First-principles data

[r²SCAN+rVV10] a free-standing (011) film of 8 cation layers cut from polar orthorhombic (Pca21) Hf0.5Zr0.5O2, polar axis c, Hf and Zr in alternate planes, with 2 × (OH⁻ added on the positive face and H⁺ added on the negative face) per 37 Å² cell (remark: not checked against measurements): mean Bader charge of the cations in cation layer 1 from the face the polarization points toward = 2.62 e, mean Bader charge of the cations in cation layer 2 from the face the polarization points toward = 2.66 e, mean Bader charge of the cations in cation layer 3 from the face the polarization points toward = 2.66 e, mean Bader charge of the cations in cation layer 4 from the face the polarization points toward = 2.67 e, mean Bader charge of the cations in cation layer 5 from the face the polarization points toward = 2.67 e, mean Bader charge of the cations in cation layer 6 from the face the polarization points toward = 2.66 e
[r²SCAN+rVV10] substrate-free ZrO2 film 6 cation layers thick, cut parallel to the (001) plane of the tetragonal P42/nmc crystal, indices for (a, b, c) = (3.6, 3.6, 5.2) Å, 1 NH3(ads) per 26 Å² on each side (remark: not checked against measurements; the film left that phase as it relaxed, and what it became depends on the search; sensitive to the arrangement of H): layer-averaged cation Bader charge (cation layer 1, numbered from the side with the higher vacuum level) = 2.62 e, layer-averaged cation Bader charge (cation layer 2, numbered from the side with the higher vacuum level) = 2.68 e, layer-averaged cation Bader charge (cation layer 3, numbered from the side with the higher vacuum level) = 2.68 e, layer-averaged cation Bader charge (cation layer 4, numbered from the side with the higher vacuum level) = 2.68 e, layer-averaged cation Bader charge (cation layer 5, numbered from the side with the higher vacuum level) = 2.67 e, layer-averaged cation Bader charge (cation layer 6, numbered from the side with the higher vacuum level) = 2.63 e
[r²SCAN+rVV10] Pca2_1 HfO2 (101) slab in vacuum (8 cation layers), polar axis ∥ c, biaxial strain ε = +3%, 1 × (OH⁻ on the +P face, H⁺ on the −P face) added per 39 Å² surface cell (remark: not checked against measurements): mean Bader charge of the cations in cation layer 1 from the face the polarization points toward = 2.62 e, mean Bader charge of the cations in cation layer 2 from the face the polarization points toward = 2.64 e, mean Bader charge of the cations in cation layer 3 from the face the polarization points toward = 2.66 e, mean Bader charge of the cations in cation layer 4 from the face the polarization points toward = 2.66 e, mean Bader charge of the cations in cation layer 5 from the face the polarization points toward = 2.67 e, mean Bader charge of the cations in cation layer 6 from the face the polarization points toward = 2.66 e